formula	symmetry	method	result
tetragonal HfMnPt2	P4/mmm	r²SCAN	avg. Bader charge (Hf) 1.86 e; avg. Bader charge (Mn) 0.84 e; avg. Bader charge (Pt) -1.35 e
cubic Na6ZnBr8	Fm-3m	r2SCAN+rVV10	avg. Bader charge (Na) 0.87 e; avg. Bader charge (Zn) 1.10 e; avg. Bader charge (Br) -0.79 e